Computed values

Compound, System, Theory, Remark, Si 2p core-level shift (CLS) referenced to the same atom in the defect-free cell [eV]
film of Hf₀.₅Zr₀.₅O₂ on SiO₂-covered Si(001), Si atom (bonded to 1 O at 1.70 Å and 2 Si at 2.42 to 2.43 Å; 0.0 Å from the defect's centre; 0.1 Å into the Si from the Si/SiO2 interface at the channel's lower face) at a Si dangling bond (backed by two Si and one O) (charge -1; 0.1 Å into the Si from the Si/SiO2 interface at the channel's lower face) in a stack, r2SCAN ΔSCF on HSE06 geometries, atoms' shifts narrowly missed their lab check; one small model of the interface; the frozen core made Si's shifts 12% too large in test molecules, -1.61